Calculated properties

## diamond (carbon), carbon-vacancy-assisted migration of carbon-site indium, path: the lowest for long-range travel, charge +1
HSE06 results
remark: the same calculation in r2SCAN missed its lab check
lowest eigenvalue of the saddle-point elastic dipole tensor relative to the orientation-averaged ground state (positive for lattice expansion): -17.4 eV
second-largest eigenvalue of the migration dipole tensor P_sad − ⟨Pgs⟩, ground state averaged over its orientations, positive sign for dilation: 20.6 eV
largest eigenvalue of ΔPij = Pij(saddle) − ⟨Pij(ground state)⟩ averaged over orientations (positive for lattice expansion): 60.4 eV